DFT results

At the HSE06 on r²SCAN geometries level, an O atom (bonded to 2 Ga and 2 Zn at 1.88 to 2.17 Å) in amorphous InGaZnO4 of low density (5.24 g/cm³) (defect-free, quenched sample 3) (remark: such values missed their lab check; a learned potential made the glass) shows a quadrupole coupling C_Q of ¹⁷O of 2.34 MHz.
According to LAK on r²SCAN geometries, an O atom (bonded to 2 In and 2 Zn at 2.07 to 2.29 Å) in a-InZnO (In:Zn = 1:3) (defect-free, melt-quenched sample 3) (remark: such values missed their lab check; a learned potential made the glass) has a quadrupole coupling C_Q of ¹⁷O of -2.18 MHz.
At the LAK on r²SCAN geometries level, an O atom (bonded to 2 In and 1 Zn; to 3 In and 1 Zn without the defect; 3.34 Å from the defect) at an O vacancy (charge 0; the missing O was bonded to 3 In and 1 Zn; nearest metals In at 1.9 Å, In at 2.0 Å, In at 2.4 Å, Zn at 2.7 Å and Ga at 3.6 Å) in amorphous phase of In-Ga-Zn-O with 4:1:1 cation stoichiometry (remark: such values missed their lab check; a learned potential made the glass; it may ionize in a larger cell) shows a quadrupole coupling C_Q of ¹⁷O of 5.45 MHz.
According to HSE06 on r²SCAN geometries, an O atom (bonded to 3 In; 3.04 Å from the defect) at an O vacancy (charge +2; the missing O was bonded to 3 In; nearest metals In at 2.2 Å, In at 2.5 Å, Ga at 2.7 Å, Zn at 2.7 Å and Zn at 2.8 Å) in amorphous phase of In-Ga-Zn-O with 2:1:1 cation stoichiometry (remark: such values missed their lab check; a learned potential made the glass; includes a lasting rearrangement of the glass) has a quadrupole coupling C_Q of ¹⁷O of 4.48 MHz.
According to r²SCAN, an O atom (bonded to 3 In and 1 Zn; 3.06 Å from the defect) at an O vacancy (charge +2; the missing O was bonded to 3 In and 1 Ga; nearest metals Ga at 2.2 Å, In at 2.3 Å, In at 2.4 Å, In at 2.5 Å and Zn at 3.2 Å) in amorphous phase of In-Ga-Zn-O with 3:1:2 cation stoichiometry (remark: such values missed their lab check; a learned potential made the glass) has a quadrupole coupling C_Q of ¹⁷O of 3.49 MHz and a field-gradient asymmetry η of 0.16.
At the HSE06 on r²SCAN geometries level, an O atom (bonded to 1 In and 3 Zn; 3.57 Å from the defect) at an O vacancy (charge 0; the missing O was bonded to 2 In and 2 Zn; nearest metals In at 1.4 Å, Zn at 2.2 Å, Zn at 2.6 Å, Zn at 2.6 Å and In at 2.7 Å) in amorphous phase of In-Ga-Zn-O with 5:1:6 cation stoichiometry (remark: such values missed their lab check; a learned potential made the glass) shows a quadrupole coupling C_Q of ¹⁷O of -2.71 MHz.
At the r²SCAN level, an O atom (bonded to 2 Ga and 1 Zn at 1.82 to 1.97 Å) in amorphous phase of In-Ga-Zn-O with 1:2:1 cation stoichiometry (defect-free, melt-quenched sample 4) (remark: such values missed their lab check; a learned potential made the glass) shows a quadrupole coupling C_Q of ¹⁷O of 5.24 MHz and a field-gradient asymmetry η of 0.52.
According to HSE06 on r²SCAN geometries, an O atom (bonded to 2 Ga and 1 Zn; 3.55 Å from the defect) at an O vacancy (charge +2; the missing O was bonded to 1 Ga and 2 Zn; nearest metals Zn at 2.3 Å, Zn at 2.6 Å, Zn at 2.7 Å, Zn at 2.7 Å and Ga at 3.1 Å) in amorphous Ga-Zn oxide (Ga:Zn = 1:5) (remark: such values missed their lab check; a learned potential made the glass; includes a lasting rearrangement of the glass) has a quadrupole coupling C_Q of ¹⁷O of 5.53 MHz.
According to r²SCAN with semicore states, an O atom (bonded to 1 In and 2 Ga at 1.85 to 2.14 Å) (the higher in coupling of 2 such) in amorphous phase of In-Ga-Zn-O with 1:3:2 cation stoichiometry (defect-free, melt-quenched sample 7) (remark: such values missed their lab check; a learned potential made the glass) has a quadrupole coupling C_Q of ¹⁷O of 5.75 MHz.
According to LAK on r²SCAN geometries, an O atom (bonded to 2 Ga and 1 Zn at 1.82 to 1.99 Å) in amorphous phase of In-Ga-Zn-O with 2:1:2 cation stoichiometry (defect-free, melt-quenched sample 1) (remark: such values missed their lab check; a learned potential made the glass) has a quadrupole coupling C_Q of ¹⁷O of 3.95 MHz.
According to r²SCAN, an O atom (bonded to 1 In, 1 Ga and 2 Zn; to 1 Ga and 2 Zn without the defect; 2.56 Å from the defect) at an O vacancy (charge +2; the missing O was bonded to 1 In, 1 Ga and 1 Zn; nearest metals Ga at 1.9 Å, In at 2.1 Å, Zn at 2.3 Å, Zn at 3.2 Å and Zn at 3.3 Å) in amorphous phase of In-Ga-Zn-O with 1:1:4 cation stoichiometry (remark: such values missed their lab check; a learned potential made the glass; includes a lasting rearrangement of the glass) has a quadrupole coupling C_Q of ¹⁷O of 3.76 MHz and a field-gradient asymmetry η of 0.30.
At the LAK on r²SCAN geometries level, an O atom (bonded to 1 In and 2 Ga; 2.53 Å from the defect) at interstitial H (charge -1; as a hydroxyl; nearest metals Ga at 2.5 Å, Ga at 2.6 Å, Ga at 2.6 Å, In at 2.9 Å and In at 2.9 Å) in amorphous In-Ga-Zn oxide (In:Ga:Zn = 2:3:1) (remark: such values missed their lab check; a learned potential made the glass; it may ionize in a larger cell; metals trap two of the electrons, and in HSE06 such forms are almost never as stable as charge +1) shows a quadrupole coupling C_Q of ¹⁷O of 4.50 MHz.
At the r²SCAN with semicore states level, an O atom (bonded to 2 In and 2 Ga at 1.88 to 2.45 Å) in amorphous phase of In-Ga-Zn-O with 2:2:1 cation stoichiometry (defect-free, melt-quenched sample 6) (remark: such values missed their lab check; a learned potential made the glass) shows a quadrupole coupling C_Q of ¹⁷O of 4.44 MHz.
At the HSE06 on r²SCAN geometries level, an O atom (bonded to 3 In and 1 Zn; 3.52 Å from the defect) at an O vacancy (charge +2; the missing O was bonded to 3 In and 1 Zn; nearest metals Zn at 2.1 Å, In at 2.2 Å, In at 2.3 Å, In at 2.3 Å and Ga at 3.4 Å) in amorphous phase of In-Ga-Zn-O with 10:1:1 cation stoichiometry (remark: such values missed their lab check; a learned potential made the glass) shows a quadrupole coupling C_Q of ¹⁷O of 3.40 MHz.
According to r²SCAN, an O atom (bonded to 2 In and 1 Ga; to 3 In and 1 Ga without the defect; 3.71 Å from the defect) at interstitial H (charge +1; as a hydroxyl; nearest metals Zn at 2.4 Å, In at 2.5 Å, Zn at 2.6 Å, In at 2.7 Å and Ga at 3.0 Å) in amorphous In-Ga-Zn oxide (In:Ga:Zn = 4:2:3) (remark: such values missed their lab check; a learned potential made the glass) has a quadrupole coupling C_Q of ¹⁷O of 3.97 MHz and a field-gradient asymmetry η of 0.77.
At the LAK on r²SCAN geometries level, an O atom (bonded to 2 Ga and 1 Zn at 1.88 to 2.13 Å) in amorphous Ga-Zn oxide (Ga:Zn = 2:1) (defect-free, quenched sample 1) (remark: such values missed their lab check; a learned potential made the glass) shows a quadrupole coupling C_Q of ¹⁷O of -3.68 MHz.